Computed values

- Mn1 Na2 S4 Sn1 (I-4, No. 82): PBEsol+DMFT largest local d moment surviving at long times in the paramagnet 4.771 μB, largest instantaneous d-shell moment m_inst 4.795 μB
- Cr1 Se2 (P-3m1, No. 164): PBEsol+DMFT largest local d moment surviving at long times in the paramagnet 2.735 μB, largest instantaneous d-shell moment m_inst 3.094 μB
- CuNiSb (P4/nmm): PBEsol+DMFT largest local d moment surviving at long times in the paramagnet 0.071 μB, largest instantaneous d-shell moment m_inst 0.953 μB, quasiparticle mass renormalisation 1.224
- Na2 Ni1 O4 Zn1 (P2/m, No. 10), -1.2% axial strain in the [100] direction: PBEsol+DMFT largest local d moment surviving at long times in the paramagnet 0.331 μB, largest instantaneous d-shell moment m_inst 1.224 μB, quasiparticle mass renormalisation 1.312